We ran r²SCAN+rVV10 on Dy2NiSi2 [C2/m] (remark: 4f moments left out; the magnetic order is undecided) and found that its net magnetic moment μ is 0.1 μ_B/atom.